Calculated properties

Compound & Space group & System & Functional & Remark & Surface energy per unit area [J m⁻²] \\
\hline
Ti$_{5}$C$_{4}$O & I4/m, No. 87 & (310) surface & DFT (r2SCAN) & - & 1.69 \\
ordered Ba$_{0.8}$Sr$_{0.2}$SnO$_{3}$ & P4/mmm, No. 123 & (001) surface & DFT (r2SCAN) & - & 1.19 \\
Ra$_{2}$TiSnO$_{6}$ & Fm$\bar{3}$m, No. 225 & (331) surface & DFT (r2SCAN) & - & 1.37 \\
KMg2BiSe & P2/m & (100) surface & r²SCAN+rVV10 & - & 0.46 \\
Mg$_{2}$Hf$_{3}$O$_{8}$ & P4$_{3}$32, No. 212 & (100) surface & DFT (r2SCAN) & - & 1.36 \\
HfPtZn2 & Fm-3m & (111) surface & DFT (r2SCAN) & perhaps lowered by a distortion & 1.37 \\
Bi$_{2}$PTe$_{3}$IBr$_{2}$ & Cm, No. 8 & (010) surface & r²SCAN+rVV10 & - & 0.46 \\
ordered Zr$_{0.75}$Ti$_{0.25}$O$_{2}$ & I$\bar{4}$2m, No. 121 & (100) surface & DFT (r2SCAN) & - & 1.51 \\